HSE06 on r2SCAN geometries gives an H atom (neighbours Ga at 1.64 Å (which has 3 O), In at 1.97 Å (4 O); nearest O at 2.59 and 2.71 Å) at an O vacancy holding two H (charge +2; as one H on metal and a hydroxyl; the missing O was bonded to 2 In and 1 Ga; nearest metals Ga at 1.7 Å, In at 2.0 Å, In at 2.4 Å, Ga at 3.3 Å and Zn at 3.8 Å) in underdense amorphous InGaZnO4 of density 4.75 g/cm³ (remark: such values missed their lab check, which had only other elements; a learned potential made the glass) a ²H quadrupolar coupling constant (C_Q) of 0.084 MHz and an asymmetry parameter of the nuclear quadrupole interaction of 0.03.